Cd5S3Se2 (R-3m) was studied in DFT (PBE), where its formation energy from the elements equals -0.49 eV/atom. Hf4Ta3NbRe4 (P2/m) was studied in TPSS, where its DOS within ~0.4 eV of EF equals 0.498 states/eV per atom. The (111) surface of α-aluminum (d_slab = 13.8 Å) was studied in DFT-LDA (remark: doubtful: it includes the strain energy of another functional's geometry), where its surface energy σ equals 1.00 J m⁻². When Al (fcc, Fm-3m) is measured, the mean surface energy is 1.169 J/m² (polycrystal, ultrasonic measurement). Mo3ReS6Se2 (Cm, monoclinic) was studied in r2SCAN+D3(BJ), where its DOS within ~0.4 eV of EF equals 0.247 states/eV per atom. The (001) surface of Mg2ZnO3 (Immm) (13.6 Å film) was studied in HSE06@PBE, where its electron affinity equals 2.72 eV. The (0001) surface of β-silicon nitride (P63/m, hexagonal) (d_slab = 4.4 Å) was studied in DFT (PBEsol), where its calculated direct band gap equals 1.200 eV. Measurements on bulk Si3N4 (γ, spinel, Fd-3m) find a band gap of 5.05 eV. Within HSE06@PBE, the (111) surface of Na2O (Fm-3m) (16.0 Å film) is found to have a valence band maximum below the vacuum level of 4.34 eV. Within HSE06@PBE, S_Se^0 in HgZn3S3Se (P3m1, trigonal) (supercell of 32 atoms) is found to have a calculated largest Eg near the Fermi energy of 1.882 eV and a calculated E_LUMO − E_HOMO of 1.882 eV. The (110) surface of CoAgAl2 (P4/mmm, tetragonal) (d_slab = 6.1 Å) was studied in DFT (PBE) (remark: doubtful), where its near-EF spin polarization equals -35.06 %. Cl_P^0 in Cs4PCl (Pmc21, orthorhombic) (24-atom cell, chemical potentials of the pure elements) was studied in PET-OMat-S (machine-learned potential), where its defect formation energy equals -2.45 eV. TaIrSi (Pnma, orthorhombic) was studied in MACE-MPA-0 (machine-learned potential), where its formation energy from the elements equals -0.82 eV/atom. Within rev-vdW-DF2, Bi_Se (next to 3 W) in WTaSe2Te2 (P3m1, trigonal) (1/8 substitution) is found to have a substitution energy of 2.07 eV. RbAlGeO4 (P63, hexagonal) was studied in revPBE+D3(BJ) (remark: doubtful), where its reciprocal of the direction-averaged inverse hole effective mass equals 2.353 m₀. The (110) surface of Co3Pd (Pmmm, orthorhombic) (d_slab = 8.3 Å) was studied in MACE-MPA-0 (machine-learned potential), where its surface energy σ equals 1.73 J m⁻². Within PET-OMAD-S (machine-learned potential), a neutral Al vacancy in In6Al (C2/m) (35-atom cell, Al-rich) is found to have a defect formation energy of -0.13 eV. The (001) surface of B20 manganese monosilicide (P213, cubic) (d_slab = 9.0 Å) was studied in DFT (PBE), where its DOS within ~0.2 eV of EF equals 0.547 states/eV per atom, its near-EF spin polarization equals -37.22 % and its max. atomic spin moment ms equals 2.730 Bohr magnetons. Within PW91, a free-standing 2D crystal of tungsten disulfide is found to have a valence band maximum below the vacuum level of 5.74 eV. Ag_Al in AlCu (P4/mmm, tetragonal) (1/16 substitution) was studied in DFT (PBE), where its a equals 2.943 Å, its c lattice constant equals 3.115 Å, its average distance from the dopant site to its 12 nearest neighbors equals 2.758 Å and its change in cell volume per atom equals -0.340 %. Within r2SCAN meta-GGA, the (001) surface of MgCuAl2 (Cmcm) (10.6 Å film) is found to have a work function Φ of 4.25 eV. Within WC, Mg3ZnS2Se2 (Fmm2) (remark: doubtful: it includes the strain energy of another functional's geometry) is found to have a formation energy from the elements of -1.16 eV/atom. Ni_Ti in orthorhombic barium titanate (biaxial ε∥ = +1% on (001), 16.7% Ni) was studied in DFT-LDA, where its a equals 3.974 Å, its lattice parameter b equals 5.661 Å, its c lattice constant equals 5.521 Å, its average distance from the dopant site to its 6 nearest neighbors equals 1.947 Å and its change in cell volume per atom equals -1.421 %. GaSc3O6 (R3) was studied in DFT (PBE), where its formation energy from the elements equals -3.07 eV/atom. V_Ni^0 in B20 nickel monosilicide (32-atom supercell, Si-rich conditions) was studied in DFT (PBEsol), where its defect formation energy equals 0.17 eV. Within revPBE, the (010) surface of SnGeO4 (P21/c, monoclinic) (d_slab = 9.3 Å) is found to have a valence band maximum below the vacuum level of 7.66 eV.